We ran binary-encounter-Bethe (BEB) theory on Hartree-Fock orbitals with an ωB97M-V threshold on gaseous BF3(NHMe2) (name: (dimethylamine)trifluoroboron) (remark: this method missed its lab check; its ionization threshold is unsure) and found that its peak total electron-impact ionization cross section is 11.2 Å².
We ran binary-encounter-Bethe (BEB) theory on Hartree-Fock orbitals with an ωB97M-V threshold on gaseous ScCp2H (name: bis(cyclopentadienyl)hydridoscandium) (remark: not checked against measurements) and found that its peak total electron-impact ionization cross section is 25.6 Å² and its electron energy at the peak of the ionization cross section is 72 eV.